Calculated properties

Li₁₂Na₃RbSi₄O₁₆ in No. 87 by r2SCAN meta-GGA => net moment 0.00 μB per atom
Hf₂ScSb(0 1 0) in No. 63 by RPBE => adsorption energy of H by RPBE -0.06 eV
In₂BiTe₃(0 1 0) in No. 71 by r2SCAN meta-GGA => surface energy 0.21 J/m²
ordered inverse spinel TiMg₂O₄ by HSE06 hybrid DFT => calculated least direct gap 5.31 eV, density 3.57 g/cm³, energy above competing phases -5 meV/atom [expt.: density = 3.52 g/cm³ (tetragonal)]
CrTiC₂ in No. 194 by r2SCAN meta-GGA => shear modulus 192 GPa, Young's modulus 461 GPa
Ga₂CoFe₅(0 4 1) in No. 55 by r2SCAN meta-GGA => surface energy 1.92 J/m²
PbSrO₃ in No. 62 by r2SCAN+rVV10 => density 7.26 g/cm³, energy above competing phases 95 meV/atom, cohesive energy 4.62 eV/atom [expt.: density = 7.79 g/cm³ (orthorhombic distorted perovskite)]
Zn₃Au₉Pr in No. 12 by r2SCAN meta-GGA (remark: 4f moments left out) => net moment 0.00 μB per atom
MgPd6Sb in Fm-3m, (331) surface by r2SCAN meta-GGA => surface energy 1.46 J/m²
CuGa5Se8 in C2 by r2SCAN+rVV10 => density 5.28 g/cm³, energy above competing phases -6 meV/atom, cohesive energy 3.58 eV/atom
Hf6C5O in C2/m by r2SCAN meta-GGA => bulk modulus 242 GPa
CoAgF₆ in No. 2 by r2SCAN+U => density 4.45 g/cm³, energy above competing phases 15 meV/atom
Cd₅Te₄Se in No. 156, neutral Cd vacancy by r2SCAN+rVV10 => change of the net moment by a vacancy 0.00 μB
Au₃Mg₂Sc(11-20) in No. 164 by r2SCAN meta-GGA => work function 3.93 eV
TaTiGaO₆ in No. 102 by r2SCAN meta-GGA => calculated band gap 2.32 eV
InZr₂N(10-11) in No. 194 by r2SCAN meta-GGA => surface energy 1.58 J/m²
Sr16V7MoO32 in C2/m by HSEsol => calculated band gap 1.11 eV
NiBe₃₁O₃₂ in No. 42 by r2SCAN meta-GGA => shear modulus 128 GPa, Young's modulus 320 GPa
In5Ge in Cmmm by r2SCAN+rVV10 (remark: with most of the surface rearranged) => elongation of the equilibrium shape 1.06, flatness of the equilibrium shape 1.049, mean surface energy of the equilibrium shape 0.46 J/m², formation energy of a 5 nm particle 0.190 eV per atom
Lu₁₂Sb₃AsO₂₈ in No. 12 by r2SCANh => energy of formation -3.20 eV per atom
Cu2SiTeSe2 in Imm2, (010) surface by RPBE => adsorption energy of O by RPBE 1.23 eV, adsorption energy of CO by RPBE -0.59 eV, adsorption energy of O less that of CO by RPBE 1.82 eV
delta-Ni₃Nb by r2SCAN meta-GGA => bulk modulus 231 GPa
GaBaN in No. 12 by r2SCAN meta-GGA => net moment 0.00 μB per atom
Ta₂LaO₆(2 0 -1) in No. 12 by r2SCAN meta-GGA => work function 3.99 eV
BeZnS₂ in No. 160 by the study of doping limits (r2SCAN, against HSE06's band edges) => n-type doping limit below the conduction-band bottom 0.89 eV
GaCo₃Fe₂ in No. 164 by r2SCAN meta-GGA => density 8.70 g/cm³, energy above competing phases -5 meV/atom, cohesive energy 4.63 eV/atom, states at Fermi level 0.19 per eV per atom
Hf15WO32 in P1, (1-10) surface by r2SCAN meta-GGA => surface energy 1.81 J/m²
ZnCd₄O₅ in No. 160 by r2SCAN+rVV10 => density 6.52 g/cm³, energy above competing phases 139 meV/atom, cohesive energy 3.37 eV/atom
Al₁₆Fe₃Y₄ in No. 6 by r2SCAN meta-GGA => calculated band gap 0.00 eV
SnPOF₇(1 1 1) in No. 61 by r2SCAN+rVV10 => surface energy 0.15 J/m²
ReZnB₄C₁₆N₁₆ in No. 164 by r2SCAN+rVV10 => bulk modulus 22 GPa
Zn₃MgO₄(0 1 0) in No. 31 by r2SCAN meta-GGA => surface energy 1.14 J/m²